DFT results

Within ωB97M-V//r2SCAN+rVV10, the reaction Zr* + 4 F* + 3 HNMe2(g) → Zr vacancy + ZrF(NMe2)3(g) + 3 HF(g) at a top Zr atom (originally bonded to 6 F; already out on the surface, 6.4 Å from its lattice site) on fluorinated monoclinic ZrO2(-111), with 18.0 F per nm² (in a rebuilt form of the surface, 1.33 nm² cell) (remark: r2SCAN+rVV10 missed its lab check on which materials etch; the last uptake includes an O atom's return to its site; the surface has many rebuilt forms, and lower ones may exist; the surface is metastable, as it has a lower form) is found to have a net reaction energy per atom removed of 6.11 eV.
Within RPBE//rev-vdW-DF2, Mo((CH3)3CN)(N(CH3)2)2 adsorbed on Mo/Si-terminated tetragonal MoSi2(110) (remark: the same calculation in rev-vdW-DF2 missed its lab check) is found to have a ΔE<sub>form</sub> (ref. Mo(s), CH<sub>4</sub>(g), NH<sub>3</sub>(g), H<sub>2</sub>(g)) of 8.42 eV.
Within PBEsol ΔSCF on r2SCAN+rVV10 geometries, a surface Hf atom (bonded to 5 O and F, and to Cl of the adsorbate; 3.4 Å below the adsorbate-free surface's top heavy atom) beside intact adsorbed SiMe3Cl on am-HfO<sub>2</sub> with a surface F concentration of 6.7 at./nm² (surface coverage 0.84 nm⁻²) (remark: its lab check passed, but had no case like this; one small patch, and a learned potential made the glass; the surface is metastable, as it has a lower form; its calibration, in a metal, may not carry over; less sure for a transition metal in a compound) is found to have a binding energy E<sub>b</sub> of the hafnium 4f7/2 level with respect to the vacuum level of the surface without adsorbates (calibrated to one measured line) of 22.19 eV.
Within r2SCAN-D4//rev-vdW-DF2, solid Fe(C15H19)2 (C15H19 has SMILES CC(C)c1c[c-](C(C)C)c2ccccc12) (4 formula units per primitive cell of the P21/c molecular crystal) (remark: the same calculation in rev-vdW-DF2 missed its lab check on differences between like compounds) is found to have a static-lattice sublimation energy of 128.5 kJ mol⁻¹, a ΔH<sub>subl</sub> at 298 K (est., static energy less 2RT) of 123.5 kJ mol⁻¹ and a D4 dispersion contribution to the static sublimation energy of 97.5 kJ mol⁻¹.
Within HSE06 ΔSCF on r2SCAN geometries, F on O's site next to Si on Y's site in cubic Y2O3 (space group Ia-3) (charge 0, on the Y site with 6 O at 2.25 to 2.33 Å, atom: Si with 3 O at 1.70 to 1.71 Å and 3 Y at 2.90 to 3.01 Å, part of the defect) (remark: such values missed their lab check; the frozen core may make Si's shifts 10 to 20% too large) is found to have a Si 2p XPS chemical shift vs. Si on the Y site (q = +1) of -1.67 eV.
An O atom (bonded to 3 Ga; 3.37 Å from the defect) at an O vacancy holding one H (charge +1; as H on metal; the missing O was bonded to 2 Ga and 1 Zn; nearest metals Ga at 1.8 Å, Ga at 1.9 Å, Zn at 2.6 Å, Zn at 2.9 Å and Ga at 3.3 Å) in a-GaZnO (Ga:Zn = 1:1) was studied in r2SCAN (remark: not checked against measurements; a learned potential made the glass; without the cell's charged background, about 0.2 eV higher per unit of positive charge; with the core hole its sign may differ), where its initial-state oxygen 1s core-electron binding energy minus its mean value in the film without defects equals 0.46 eV and its O 1s binding energy shift in the initial-state approximation, relative to the same atom without the defect equals 0.18 eV.
An H atom (neighbours Ga at 1.56 Å (which has 3 O); nearest O at 2.43 and 2.48 Å) at an O vacancy holding one H (charge +1; as H on metal; the missing O was bonded to 3 Ga; nearest metals Ga at 1.7 Å, Ga at 2.3 Å, Ga at 2.5 Å, Ga at 2.9 Å and Ga at 3.3 Å) in a-GaZnO (Ga:Zn = 5:1) was studied in LAK on r2SCAN geometries (remark: such values missed their lab check, which had only other elements; a learned potential made the glass), where its ²H quadrupole coupling constant C_Q equals 0.079 MHz and its EFG tensor asymmetry equals 0.18.
Within r2SCAN, Mo at the Rh(111)/TiN(111) coincidence interface with N-terminated TiN (on the most loosely packed Rh site, 1.00 nm²/solute, 16:13 matched surface cells, rotated 13.9°, TiN strained by -0.4%/-0.4%) (remark: not checked against measurements; an idealized interface, with no sites tried inside the TiN) is found to have a solute binding energy relative to a substitutional site in bulk Rh, negative if bound of -0.10 eV.
a vacant O site with H introduced at the defect near the boundary between SiO<sub>2</sub> and (001)-oriented Si (in the silicon, 0.3 Å away from interface 1) was studied in HSE06 (remark: one site in one model; the defect moves or rebonds away from this site; not checked against measurements), where its E<sub>B</sub> for H relative to H_i 2.3 Å into a-SiO<sub>2</sub> (E<sub>F</sub> at Si CBM, E<sub>B</sub> > 0 bound) equals 0.31 eV.
Within r2SCAN+rVV10//rev-vdW-DF2, Ti(CH3)Cl3 adsorbed on Si-terminated C54-TiSi2(111) precovered with 8.8 Si per nm² (1.36 nm² cell) (remark: the same calculation in rev-vdW-DF2 missed its lab check on clean surfaces; an adsorbed state may be short-lived) is found to have an adsorption energy relative to that on the clean surface (positive = destabilized) of 0.59 eV.
The reaction Al(CH3)3(g) → Al(CH3)2* + CH3* (dissociative adsorption; Al(CH3)2 goes to the Sb atom and CH3 to the Al atom) at two bonded surface atoms (bare Al and bare Sb) on bare AlSb(110) surface (surface cell area 1.61 nm²) was studied in ωB97M-V//r2SCAN+rVV10 (remark: r2SCAN+rVV10 missed its lab check on barriers), where its activation energy from the adsorbed state equals 0.09 eV, its apparent activation energy (TS relative to the separated reactants) equals -1.15 eV and its reverse reaction barrier equals 0.38 eV.
the splitting of surface-bound CHCHCHCHCCHCH into surface-bound CHCHCCHCHCHC and one hydrogen adatom on the nickel/silicon-terminated (010) face of NiSi (b the shortest axis, c the longest) was studied in rev-vdW-DF2 (remark: this method missed its lab check), where its forward activation barrier from the adsorbed reactant equals 0.96 eV.
gold diffusion along the CSL heterointerface of Rh(111) and Al-terminated α-phase Al<sub>2</sub>O<sub>3</sub>(0001) (surface cell ratio 3:1, misorientation 30°, ε1 = -2.2% and ε2 = -2.2% in Al<sub>2</sub>O<sub>3</sub>) was studied in r2SCAN (remark: this method missed its lab check; an idealized interface; the cell's two interfaces act on each other across the thin layer), where its energy penalty for substitutional occupancy by Au relative to its most stable state there equals 0.00 eV and its relative energy of the substitutional Au–vacancy pair on Rh sites, referenced to the most stable Au state there equals 0.83 eV.
Within r2SCAN-D4//ωB97X-D3(BJ), the gas-phase ligand exchange NbCp(CO)4 + AlCl3 → NbCl(CO)4 + AlCpCl2 (remark: not checked against measurements; one step's saddle wasn't found in DFT) is found to have a singlet TS enthalpy at 298 K with respect to the isolated reactants (step 1 of 2) of 45.9 kJ mol⁻¹.
Within r2SCAN, W on Zn's site in Zn2SnO4 (space group P4122) (on the 4a site with 6 O neighbours at a mean 2.13 Å) is found to have a minimum W–O interatomic distance in charge state +4 of 1.84 Å, a displacement of W from the lattice site in charge state +4 of 0.08 Å, a minimum W–O interatomic distance in charge state +3 of 1.93 Å, a displacement of W from the lattice site in charge state +3 of 0.01 Å, a minimum W–O interatomic distance in charge state +2 of 2.01 Å and a displacement of W from the lattice site in charge state +2 of 0.04 Å.
the gas-phase proton-transfer reaction Zn(C<sub>2</sub>H<sub>5</sub>)<sub>2</sub> + H<sub>2</sub>O<sub>2</sub> → Zn(C<sub>2</sub>H<sub>5</sub>)(OOH) + C<sub>2</sub>H<sub>6</sub> was studied in transition-state theory with Eckart tunneling on ωB97M-V//ωB97X-D3(BJ) (remark: this method missed its lab check on rates), where its log10(k<sub>∞</sub>/k<sub>coll</sub>) at 100 °C equals -12.6, its log10(k<sub>∞</sub>/k<sub>coll</sub>) at 200 °C equals -11.1, its log10(k<sub>∞</sub>/k<sub>coll</sub>) at 300 °C equals -10.1 and its log10(k<sub>∞</sub>/k<sub>coll</sub>) at 400 °C equals -9.3.